First-principles data

compound & symmetry & theory & result & observed \\
\hline
GdPt6Si3 & P63/m & r2SCAN & volume 16.4 Å³/atom & - \\
WTeO6 & R32 & r2SCAN & ΔE$_f$ -1.60 eV/atom & - \\
Ba$_5$Te$_3$F$_4$ & No. 123 & r2SCAN+rVV10 & density 5.60 g/cm3; energy above the convex hull of competing phases 26 meV per atom; cohesive energy 5.01 eV/atom & - \\
Ba$_2$SnP$_4$ & No. 122 & r2SCAN & ΔE$_f$ -0.81 eV/atom & - \\
KLa$_3$P$_2$S$_2$ & No. 166 & r2SCAN+rVV10 & density 4.28 g/cm3; energy above the convex hull of competing phases 3 meV per atom; cohesive energy 5.37 eV/atom & - \\
CaVO$_3$ & No. 14 & r2SCAN+U & density 4.29 g/cm3 & CaVO3 (perovskite type, Pnma): density = 4.291 g/cm³ (X-ray cell volume) \\
BN (boron nitride) & No. 186 & r2SCAN+rVV10 & density 3.51 g/cm3; energy above the convex hull of competing phases 31 meV per atom; cohesive energy 6.93 eV/atom & BN (hexagonal B12): density = 2.25 g/cm³ (X-ray density); BN (phase not stated): cohesive energy = 6.68 eV per atom (heats of formation) \\
Hf$_3$SbN & No. 63 & r2SCAN & net magnetic moment μ 0.00 μB per atom & - \\
rock salt magnesium selenide & No. 225 & derived from diffusion Monte Carlo on cohesion (with LDA's fixed nodes, against r2SCAN) & decrease in E$_{coh}$ on going to DMC 0.05 eV/atom & - \\
Sr$_2$HfTiO$_6$ & No. 4 & r2SCAN & volume 12.9 Å³/atom & - \\
Y$_2$AgLiTe$_4$ & #156 & HSE06 & ΔE$_f$ -1.31 eV/atom & - \\
FeV$_3$O$_9$ & No. 176 & r2SCAN+U & ΔE$_f$ -2.17 eV/atom & - \\